θ-Al$_{2}$O$_{3}$, neutral O self-interstitial, 30-atom cell, O-rich
functional: PBE+D3(BJ)
remark: doubtful: it includes the strain energy of another functional's geometry
E$_{form}$: 2.33 eV

In$_{2}$Ga$_{3}$AlN$_{6}$ [Cm, No. 8], neutral Al antisite on the Ga site (site 2 of 3), 36-atom cell, from the pure elements
functional: PET-MAD-S 1.6 (machine-learned potential)
E$_{form}$: -1.93 eV

ordered In$_{0.125}$Ga$_{0.75}$Al$_{0.125}$N [P$\bar{4}$2m, No. 111], neutral vacancy on the Ga sublattice (site 2 of 3), 32-atom cell, from the pure elements
functional: GGA-PBEsol
remark: doubtful: it includes the strain energy of another functional's geometry
E$_{form}$: 7.53 eV

ordered SbTe$_{0.5}$Se$_{0.5}$ [P3m1, No. 156], neutral vacancy on the Sb sublattice (site 1 of 6), 36-atom cell, from the pure elements
functional: MACE-MPA-0+D3(BJ) (machine-learned potential)
E$_{form}$: 0.82 eV